DFT results

WZrSSe3 in P3m1 | MACE-MPA-0 (machine-learned potential) (remark: doubtful: it includes the strain energy of another functional's geometry) | formation energy: -0.85 eV atom⁻¹